Computed values

ordered CoAlSi₀.₂₅Ge₀.₇₅ [No. 107] by PBEsol+DMFT => theoretical Eg 0.00 eV
MgCd₂Zn₄O₇ [No. 8], biaxial ε∥ = -0.5%, (001) plane by GGA-PBEsol => average volume per atom 10.6 Å3/atom
CaPdGa6 [P4/mmm] by r²SCAN => average volume per atom 18.8 Å3/atom
ScIrSi₃ [No. 107] by GGA-PBEsol => theoretical Eg 0.00 eV
ordered Zr₀.₅Ti₀.₅NiGe₂ [No. 99], at a pressure of 10 GPa by r²SCAN => lowest optical phonon frequency at Γ (imaginary shown as negative) 108.4 cm-1
ordered Cd₀.₄Hg₀.₄Zn₀.₂S [No. 119] by Stillinger-Weber (force field) => lowest optical phonon frequency at Γ (imaginary shown as negative) 40.76 cm-1
Fe₄PtNi [No. 65] by PBEsol+DMFT => max. long-lived d moment (PM state) 1.920 Bohr magnetons, instantaneous d-shell moment (maximum over sites) 2.454 Bohr magnetons, m*/m_band 4.151
BaZnBO3F [P-6] by r2SCAN+D3(BJ)-ATM => lowest optical phonon frequency at Γ (imaginary shown as negative) 121.5 cm-1, ε∞ (isotropic average) 2.907, zero-frequency electronic refractive index (directional average) 1.705, extraordinary minus ordinary refractive index -0.044